First-principles data

| Formula | Case | Functional | Remark | Energy of the oxygen vacancy filling reaction with half a molecule of F₂ (defect charge 0 unfilled and +1 filled, Fermi level at the conduction band minimum, negative if favoured) [eV] | Energy of the oxygen vacancy filling reaction with half a molecule of F₂ (defect charge +2 unfilled and +1 filled, Fermi level at the conduction band minimum, negative if favoured) [eV] |
|---|---|---|---|---|---|
| F on O's site in amorphous InGaZnO4 of low density (5.53 g/cm³) | at an O site originally bonded to Ga at 1.81 Å, Zn at 1.92 Å, In at 2.13 Å | r2SCAN | a learned potential made the glass; not checked against measurements; one site in one model | -4.21 | -4.93 |